| crystal | symmetry | method | static dielectric constant ε0 |
|---|---|---|---|
| K₄SnSe₄ | Pnma | r2SCAN+rVV10 | 8.5 |
| SrSn₃Se₄ | R3m | HSEsol | 47.2 |
| ScSbO₃ | R3m | r2SCAN | 11.6 |
| Na₂ZnGeO₄ | Pc | r2SCANh | 5.9 |